First-principles data

r2SCAN+rVV10 gives a wurtzite-phase Al0.67Sc0.33N (0001) layer between two grounded Ti-terminated TiN (111) contacts (8 cation planes thick, ordered alloy with zigzag chains of the rarer cation, rock-salt TiN strained to fit the film, abrupt single-domain model, with Hf in place of all the outermost cations at its top interface, polarized away from the top interface, at the interface that the polarization points toward) (remark: not checked against measurements; the electrode is strained by up to 5.6%) a Sc(film)–Ti(electrode) contacts per unit interface area of 25.3 per nm², a minimum Sc(film)–Ti(electrode) interatomic distance d_min of 2.78 angstrom, a mean interfacial bond length between film Sc and electrode Ti of 3.69 angstrom, an Al(film)–Ti(electrode) contacts per unit interface area of 21.7 per nm², a minimum Al(film)–Ti(electrode) interatomic distance d_min of 3.01 angstrom and a mean interfacial bond length between film Al and electrode Ti of 3.03 angstrom.